yttrium iron hydride (YFe$_{2}$H$_{4}$) (space group I4$_{1}$/a) was studied in r2SCAN, where its formation energy equals -0.22 eV per atom.
Within r2SCAN, BaAl2As2O7 (space group Cm) is found to have a formation energy of -2.49 eV per atom.
K$_{2}$SbAs$_{3}$Te$_{2}$ (space group P$\bar{1}$) was studied in r2SCAN, where its formation energy equals -0.53 eV per atom.
Within r2SCAN, the Ba-Au-Ga compound BaAu$_{4}$Ga$_{4}$ (space group P4/nbm) is found to have a formation energy of -0.47 eV per atom.
Within PBE, KBaPO$_{4}$ (space group I$\bar{4}$) is found to have a formation energy of -2.45 eV per atom.
Within r²SCAN+rVV10, Mg$_{2}$Br$_{3}$Cl (space group R$\bar{3}$m) (non-spin-polarized) is found to have a formation energy of -1.48 eV per atom.
Within r2SCAN, GaSnPN4 (space group I-4) is found to have a formation energy of -0.36 eV per atom.
lanthanum rhenium carbide (LaReC) (space group P4$_{2}$/mmc) was studied in PBE, where its formation energy equals 0.20 eV per atom.
Within r2SCAN, the Y-Pt-Al compound YPtAl$_{2}$ (space group Cmcm) is found to have a formation energy of -1.08 eV per atom.
Within r²SCAN+rVV10, Li$_{3}$B$_{2}$Cl$_{9}$ (space group P2$_{1}$) is found to have a formation energy of -1.54 eV per atom.
Within r2SCAN, Be3Al2Si6O18 (space group P6/mcc) is found to have a formation energy of -3.08 eV per atom. In experiments on it, the formation enthalpy is -9007 kJ/mol (beryl, 298 K).
Within r²SCAN+U, magnesium vanadium oxide (MgV$_{2}$O$_{4}$) (space group I$\bar{4}$) is found to have a formation energy of -2.38 eV per atom.
potassium thallium aluminum oxide (KTlAl$_{2}$O$_{4}$) (space group R$\bar{3}$) was studied in r2SCAN, where its formation energy equals -2.57 eV per atom.
Within r²SCAN+rVV10, RbBi2BrF6 (space group C2/m) is found to have a formation energy of -2.52 eV per atom.
N4Te3 (space group Fm-3m) was studied in r²SCAN+rVV10, where its formation energy equals 1.04 eV per atom.
Within PBEsol, KNbOF$_{3}$ (space group P4mm) is found to have a formation energy of -2.69 eV per atom.
Within r2SCAN, sodium yttrium tungsten oxide (NaYW$_{2}$O$_{8}$) (space group I$\bar{4}$) is found to have a formation energy of -2.74 eV per atom.
Within r²SCAN+rVV10, LiMnP (space group P4/nmm) is found to have a formation energy of -0.76 eV per atom.
Within HSE06, Zn$_{2}$NI (space group Pnma) is found to have a formation energy of -0.30 eV per atom.
the Sr-Bi compound Sr$_{3}$Bi$_{2}$ (space group P$\bar{3}$m1) was studied in r²SCAN+rVV10, where its formation energy equals -1.09 eV per atom.
zinc beryllium sulfide (ZnBeS$_{2}$) (space group F$\bar{4}$3m) was studied in r2SCAN, where its formation energy equals -1.05 eV per atom.
Within LDA, lithium zinc aluminum telluride (LiZn$_{2}$AlTe$_{4}$) (space group I$\bar{4}$2m) is found to have a formation energy of -0.54 eV per atom.
the Zr-Pt-Be compound ZrPtBe (space group P6$_{3}$/mmc) (non-spin-polarized) was studied in r2SCAN, where its formation energy equals -0.81 eV per atom.
Ti$_{2}$WB$_{2}$C$_{2}$ (space group P$\bar{6}$m2) was studied in r²SCAN+rVV10, where its formation energy equals -0.74 eV per atom.